Q: What does PBE+D3(BJ) give for Bi₂SSe₂ (P2/m, monoclinic)?
A: The Bi₂S₃–Bi₂Se₃ mixing energy (R3̄m endmembers as reference) is 10.77 meV/atom.

Q: What does PBE+rVV10L give for a freestanding sheet of molybdomenite (O₃PbSe) (3-layer)?
A: The ionization potential is 5.84 eV.

Task: estimate the GGA-PBEsol result for a B_{Si} center (site 1 of 2) in GeN₈Si₅ (I4̄, tetragonal) (on 1 of 10 sublattice sites).
Answer: lattice parameter along the a axis 6.440 Å, c-axis lattice parameter 6.498 Å, mean distance between the dopant and its 4 nearest neighbours 1.600 Å and volume change per atom -2.571 %

Q: What does WC give for Al₂CoRh (P4/mmm, tetragonal)?
A: The density of states N(E) averaged over approximately EF ± 0.4 eV is 0.369 states/eV per atom, the degree of spin polarisation around EF is 12.41 % and the largest local magnetic moment (spin contribution) is 0.262 Bohr magnetons.

Task: estimate the LDA result for Hf3Si2 (P4/mbm) (remark: doubtful: it includes the strain energy of another functional's geometry).
Answer: formation energy -0.86 eV/atom

Q: What does GGA-PBE give for a neutral Zr_{Hf} center in HfO₄Zr (Pmn2₁, orthorhombic) (24-atom host supercell, chemical potentials taken from the elemental phases) (remark: doubtful: it includes the strain energy of another functional's geometry)?
A: The energy of formation is 0.37 eV.

Task: estimate the GGA-PBEsol result for a CdMgSe₂(112̄0) slab (R3m, rhombohedral) (8.5 Å thick film).
Answer: calculated band gap 1.95 eV

Q: What does LDA give for the (10-10) surface of Ta2NbC3 (P-3m1) (5.4 Å film)?
A: The density of states N(E) averaged over approximately EF ± 0.2 eV is 0.381 states/eV per atom.

Q: What does PET-OMat-S (machine-learned potential) give for CdCu₂ Laves phase (P6₃/mmc, hexagonal)?
A: The formation energy is 0.01 eV/atom.
Measurements on CdCu2 (MgZn2 type (C14), P63/mmc) find a formation enthalpy of -6.4 kJ/mol (298 K).

Q: What does GGA-PBEsol give for Al₆As₂PSb₃ (Pm, monoclinic)?
A: The lattice parameter along the a axis is 7.197 Å, the b-axis length is 4.159 Å and the c-axis lattice parameter is 10.18 Å.

Task: estimate the LDA result for an As_{Si} center (site 1 of 3) in GeNi₄Si₃ (Pm, monoclinic) (on 1 of 12 sublattice sites).
Answer: density of states N(E) averaged over approximately EF ± 0.4 eV 0.327 states/eV per atom

Q: What does optB86b-vdW give for KRbHg7 (P3m1)?
A: The density of states N(E) averaged over approximately EF ± 0.4 eV is 0.352 states/eV per atom and the Rb₂Hg₇–K₂Hg₇ mixing energy (P3̄m1 endmembers as reference) is 1.127 meV/atom.

Q: What does PBE+D3(BJ) give for romarchite (OSn)?
A: The lattice parameter along the a axis is 3.837 Å and the c-axis lattice parameter is 4.742 Å.
In the lab, it shows a = 3.802, c = 4.836 Å (tetragonal).

Q: What does GGA-PBEsol give for BaBi₂Ni₂O₈ (R3̄, rhombohedral)?
A: The lattice parameter along the a axis is 5.046 Å, the c-axis lattice parameter is 28.33 Å, the D_calc is 6.385 g cm⁻³, the average nearest-neighbor distance ⟨dNN⟩ is 2.033 Å and the average distance from Ni to its 6 nearest neighbors is 1.905 Å.

Task: estimate the optB88-vdW result for fully lithiated graphite (C₆Li) (remark: doubtful: it includes the strain energy of another functional's geometry).
Answer: formation energy -0.09 eV/atom

Q: What does MACE-MPA-0 (machine-learned potential) give for a Bi₃SSe₂(112̄0) slab (P3̄m1, trigonal) (4.5 Å thick film)?
A: The surface formation energy is 0.19 J m-2.

Task: estimate the rSCAN result for a Se₂Zr(100) slab (Pca2₁, orthorhombic) (6.7 Å thick film) (remark: doubtful: it includes the strain energy of another functional's geometry).
Answer: surface formation energy 0.81 J m-2

Task: estimate the r²SCAN result for Sn3Si (P-4m2).
Answer: V/N 31.1 A^3/atom

Q: What does GGA-PBEsol give for a GeNi₂Si(010) slab (Pmc2₁, orthorhombic) (16.9 Å thick film)?
A: The E_vac − EF is 4.44 eV.

Q: What does GGA-PBE give for a (110)-oriented surface of thortveitite (O₇Sc₂Si₂) (15.4 Å thick film)?
A: The calculated minimum direct band gap is 4.024 eV.

Q: What does GGA-PBEsol give for a rock-salt AsY(001) slab (5.8 Å thick film)?
A: The surface formation energy is 0.77 J m-2.

Task: estimate the GGA-PBE result for an Ag₂HgSr(001) slab (Cmcm, orthorhombic) (15.1 Å thick film).
Answer: E_vac − EF 3.67 eV

Task: estimate the PET-OMAD-S (machine-learned potential) result for an Al₂CS(112̄0) slab (R3̄m, rhombohedral) (9.6 Å thick film).
Answer: surface formation energy 1.72 J m-2

Task: estimate the MACE-MPA-0 (machine-learned potential) result for GdEuO2 (R3m).
Answer: V/N 20.3 A^3/atom

Task: estimate the GGA-PBE result for Al₃As₂InP₂ (Fmm2, orthorhombic).
Answer: D_calc 3.613 g cm⁻³, average nearest-neighbor distance ⟨dNN⟩ 2.439 Å, lattice parameter along the a axis 8.083 Å, b-axis length 8.108 Å, c-axis lattice parameter 11.43 Å and average distance from In to its 4 nearest neighbors 2.607 Å

Task: estimate the GGA-PBEsol result for cubic F₆K₂Si (Fm3̄m, cubic).
Answer: D_calc 2.789 g cm⁻³, average nearest-neighbor distance ⟨dNN⟩ 1.971 Å, lattice parameter along the a axis 8.065 Å and average distance from K to its 12 nearest neighbors 2.867 Å
When it is measured, the density is 2.668 g/cm³ (hieratite, observed) and a = 8.134 Å (hieratite).

Q: What does GGA-PBEsol give for Li substituting for Zn in ZnGaAlO4 (Imma) (1 in 4)?
A: The net μ_spin per cell is 0.981 Bohr magnetons and the largest local magnetic moment (spin contribution) is 0.102 Bohr magnetons.

Q: What does PW91 give for a GaLiS₂(101̄0) slab (P3̄m1, trigonal) (9.2 Å thick film) (remark: doubtful: it includes the strain energy of another functional's geometry)?
A: The surface formation energy is 0.36 J m-2.

Q: What does WC give for a neutral V_{Se} center (site 3 of 5) in Hg₄Se₅Zn (Cm, monoclinic) (30-site supercell)?
A: The calculated occupied-unoccupied gap is 0.000 eV.

Task: estimate the optB88-vdW result for LiNaNbS₆Ta (R3, rhombohedral).
Answer: V/N 20.8 A^3/atom

Q: What does PBEsol+D3(BJ)-ATM give for the (110) surface of chalcopyrite AgInSe2 (I-42d) (12.9 Å film)?
A: The EA is 4.74 eV.

Task: estimate the LDA result for a freestanding sheet of S₄SnZr (C2/m, monoclinic) (thickness 1 layer).
Answer: cleavage energy 0.26 J m-2